Simulation summary

We ran HISS on Ca at the Ba position (Ca$_{Ba}$) in Ba$_3$Pt$_4$Sn$_4$ (space group I$\bar{4}$2m, #121) (sublattice concentration 1/9) and found that its mean density of states in a window of roughly ±0.4 eV centred on E$_F$ is 0.495 states/eV per atom. When Pt substituting for Pd (next to 4 Pd and 8 V) in V2Pd3 (space group I4/mmm) (1 in 15) is calculated with SCAN+rVV10, the mean density of states in a window of roughly ±0.4 eV centred on E$_F$ is 0.884 states/eV per atom. We ran HSE12 on neutral interstitial Ga (Ga$_{i}$) in Y$_6$GaBi$_2$ (space group P$\bar{6}$2m, #189) (27 atoms/cell) and found that its mean density of states in a window of roughly ±0.4 eV centred on E$_F$ is 0.679 states/eV per atom. We ran MS-PBEl on a neutral Cu-on-Sn antisite (Cu$_{Sn}$) in PdCuSn (space group I4/mmm, #139) (30 atoms/cell) and found that its mean density of states in a window of roughly ±0.4 eV centred on E$_F$ is 0.405 states/eV per atom. We ran PBEsol on V substituting for Ta in Ti2TaSi6 (space group C222) (1 in 4) and found that its mean density of states in a window of roughly ±0.4 eV centred on E$_F$ is 0.331 states/eV per atom. We ran r2SCAN+D3(BJ) on Sb substituting for Sn (site 2 of 2) in Ti2Sn3Se10 (space group P-1) (1 in 6) and found that its mean density of states in a window of roughly ±0.4 eV centred on E$_F$ is 0.268 states/eV per atom. We ran r2SCAN on Sc substituting for Nb in Nb2Cr3Fe (space group R-3m) (1 in 8) and found that its mean density of states in a window of roughly ±0.4 eV centred on E$_F$ is 0.829 states/eV per atom, its degree of spin polarisation around E$_F$ is 27.54 %, its net spin magnetization integrated over the cell is 12.17 μB and its maximum local spin moment is 2.505 μB. When a substitutional Pd dopant (Pd$_{Fe}$) in ferrite (Fe) (sublattice concentration 1/32) is calculated with PBEsol, the mean density of states in a window of roughly ±0.4 eV centred on E$_F$ is 0.964 states/eV per atom, the degree of spin polarisation around E$_F$ is 24.42 %, the net spin magnetization integrated over the cell is 68.16 μB and the maximum local spin moment is 2.299 μB. We ran r2SCAN on ZrCu$_2$Ga (space group P6$_3$/mmc, #194) and found that its mean density of states in a window of roughly ±0.4 eV centred on E$_F$ is 0.408 states/eV per atom. We ran r2SCAN on La$_4$SbSe$_3$ (space group Pmmm, #47) and found that its mean density of states in a window of roughly ±0.4 eV centred on E$_F$ is 0.573 states/eV per atom. When FeCoNi$_6$ (space group Fm$\bar{3}$m, #225) is calculated with rVV10, the mean density of states in a window of roughly ±0.4 eV centred on E$_F$ is 1.207 states/eV per atom, the degree of spin polarisation around E$_F$ is -69.53 % and the maximum local spin moment is 2.809 μB. We ran TASK on MgCr3Fe2O8 (space group R3m) and found that its mean density of states in a window of roughly ±0.4 eV centred on E$_F$ is 0.434 states/eV per atom, its degree of spin polarisation around E$_F$ is -2.03 % and its maximum local spin moment is 4.054 μB. We ran r2SCAN+SOC on Li at the Zn position (Li$_{Zn}$) in TiCu$_4$ZnAl$_2$ (space group P4/mmm, #123) (sublattice concentration 1/4) and found that its mean density of states in a window of roughly ±0.4 eV centred on E$_F$ is 0.366 states/eV per atom. When a neutral Sc-on-Hf antisite (Sc$_{Hf}$) in ScHf$_6$N$_8$ (space group Fm$\bar{3}$m, #225) (30 atoms/cell) is calculated with rev-vdW-DF2, the mean density of states in a window of roughly ±0.4 eV centred on E$_F$ is 0.147 states/eV per atom. We ran HSE12s on Ta$_2$AlC MAX phase and found that its mean density of states in a window of roughly ±0.4 eV centred on E$_F$ is 0.257 states/eV per atom. When a 2D slab of LaTe$_2$S is calculated with r2SCAN, the mean density of states in a window of roughly ±0.4 eV centred on E$_F$ is 0.163 states/eV per atom.